Calculated properties

At the DFT-r2SCAN level, CoTi$_{2}$S$_{4}$ (C2/m) shows a V/N of 15.5 Å³/atom. At the GAM level, Ta$_{5}$WMo$_{4}$ (P4/mmm) shows an electronic density of states near the Fermi level (within about 0.2 eV) of 0.838 states/eV per atom. According to MGGAC, LaGaOSe$_{2}$ (P4/nmm) has an electron effective mass of 1.20 m_0. At the HSE06+D3(BJ) level, K2O (R-3m) (on the lattice of Tl2O) shows a theoretical VBM–CBM gap of 0.67 eV. According to HSE12s, fluorosilane (P2$_{1}$/c) has a theoretical E$_{g}$ (direct) of 7.785 eV. According to DFT-r2SCAN, NbCr$_{6}$Mo (P4/mmm) (+2.25% shear, axes [100] and [001]) has a theoretical VBM–CBM gap of 0.00 eV. At the DFT-PBEsol level, ScRu$_{2}$Sb$_{2}$ (I4/mmm) shows a V/N of 20.0 Å³/atom. According to DFT-r2SCAN, BiPb2NbO6 (Amm2) has a V/N of 17.0 Å³/atom.